{"formula": "NiSiS3", "sg": "#12", "xc": "r²SCAN+rVV10", "effective mass of electrons [m_0]": 0.71}
{"formula": "CaN6", "sg": "#11", "xc": "r²SCAN+SOC", "effective mass of electrons [m_0]": 1.22}
{"formula": "Zr3Mn3Co3SiGe2", "sg": "#44", "xc": "r²SCAN", "remark": "doubtful", "effective mass of electrons [m_0]": 1.46}
{"formula": "K2CaI3Br", "sg": "Cm", "xc": "r²SCAN", "remark": "doubtful", "effective mass of electrons [m_0]": 0.77}
{"formula": "ordered Mg0.5Zn0.5Se", "sg": "#166", "xc": "r²SCAN+D3(BJ)", "effective mass of electrons [m_0]": 0.24}
{"formula": "ordered Ge0.125Si0.875C", "sg": "#115", "xc": "GFN1-xTB (tight binding)", "effective mass of electrons [m_0]": 0.42}
{"formula": "Pb2CdTeO6", "sg": "#225", "xc": "PBEsol", "effective mass of electrons [m_0]": 0.33}
{"formula": "BaAlInO4", "sg": "#173", "xc": "PBEsol", "effective mass of electrons [m_0]": 0.40}
{"formula": "Mg2Hg4Se3S3", "sg": "P1", "xc": "SOGGA", "remark": "doubtful: the gap is so narrow that the bands may be inverted", "effective mass of electrons [m_0]": 0.05}
{"formula": "MgPb2SSe2", "sg": "#164", "xc": "LDA", "remark": "doubtful", "effective mass of electrons [m_0]": 0.24}
{"formula": "Mg4ZnS4Se", "sg": "R3m", "xc": "PBEsol", "effective mass of electrons [m_0]": 0.20}
{"formula": "CuAl3P2Se2", "sg": "#115", "xc": "r²SCAN", "effective mass of electrons [m_0]": 0.41}
{"formula": "ordered Sr1.5Ca0.5PbSnO6", "sg": "#1", "xc": "HSE06", "effective mass of electrons [m_0]": 0.40}
{"formula": "KInMo2O8", "sg": "#164", "xc": "rev-vdW-DF2+U", "remark": "doubtful", "effective mass of electrons [m_0]": 2.96}
{"formula": "ordered In0.4Al0.6P", "sg": "#44", "xc": "PBEsol", "effective mass of electrons [m_0]": 0.33}
{"formula": "PdGeS2Se", "sg": "#12", "xc": "r²SCAN+rVV10", "effective mass of electrons [m_0]": 0.40}